Simulation summary

compound; space group; case; theory; remark; result
NiBN₂; P6̄m2; -; DFT-LDA; -; density of states at the Fermi level 0.372 states/eV per atom
La2MnCoPb2; P-4m2; -; r2SCAN meta-GGA; -; "density of states at the Fermi level 0.681 states/eV per atom; spin polarization near the Fermi level -55.16 %; highest spin moment of any atom 4.114 Bohr magnetons"
Zr₃TiSnAl₃; Pm; on the lattice of Zr3TiGaAl3; PW91; doubtful; density of states at the Fermi level 0.592 states/eV per atom
indium(III) antimonide; P4/nmm; -; PBE+D3(BJ); doubtful; "density of states at the Fermi level 0.314 states/eV per atom; mean Fermi velocity ⟨vF⟩ 6.258 10⁵ m/s"
YNb; P-6m2; -; DFT (PBEsol); -; "density of states at the Fermi level 1.173 states/eV per atom; mean Fermi velocity ⟨vF⟩ 2.866 10⁵ m/s; modulus of rigidity (Hill average) 21.31 GPa; polycrystalline Young's modulus (Hill) 59.13 GPa; C11 107.6 GPa; C12 81.82 GPa"
Rb₂VPAs; Immm; at 4.5 GPa; r2SCAN meta-GGA; -; "density of states at the Fermi level 0.384 states/eV per atom; spin polarization near the Fermi level 22.36 %; highest spin moment of any atom 1.929 Bohr magnetons"
Te; Pm-3m; -; DFT-LDA; -; "density of states at the Fermi level 0.567 states/eV per atom; mean Fermi velocity ⟨vF⟩ 15.78 10⁵ m/s"
lanthanum titanium trioxide; P3m1; on the lattice of LaScO3; DFT (PBEsol); -; "density of states at the Fermi level 0.520 states/eV per atom; spin polarization near the Fermi level 95.68 %"
Sr₂NbZrS₂O₄; I4/m; -; DFT-LDA; -; density of states at the Fermi level 0.195 states/eV per atom
In2CO; P3m1; -; SCAN; -; "density of states at the Fermi level 0.182 states/eV per atom; mean Fermi velocity ⟨vF⟩ 4.404 10⁵ m/s"
hafnium mononitride; P6̄m2; -; DFT (PBE); -; "density of states at the Fermi level 0.885 states/eV per atom; mean Fermi velocity ⟨vF⟩ 3.170 10⁵ m/s"
ZrTiH₄; C2/m; -3% biaxial strain in the (001) plane; DFT (PBE); -; "density of states at the Fermi level 0.308 states/eV per atom; E(ε) − E(0) 5.281 meV per atom; half-trace of the in-plane stress tensor (compression negative) -3.617 GPa"
rock salt zirconium mononitride; Fm3̄m; +2% uniaxial strain along [001]; r2SCAN meta-GGA; -; "density of states at the Fermi level 0.333 states/eV per atom; mean Fermi velocity ⟨vF⟩ 10.18 10⁵ m/s; E(ε) − E(0) 7.052 meV per atom; uniaxial stress (+ tensile, − compressive) 9.152 GPa"
TlBPAs; R3m; -; DFT (PBEsol); -; "density of states at the Fermi level 0.162 states/eV per atom; mean Fermi velocity ⟨vF⟩ 5.917 10⁵ m/s"
Hf₃O; R3̄c; -; DFT (PBE); -; density of states at the Fermi level 0.263 states/eV per atom
NaCuInGaO₄; P3m1; -; PBE+rVV10L; -; density of states at the Fermi level 0.164 states/eV per atom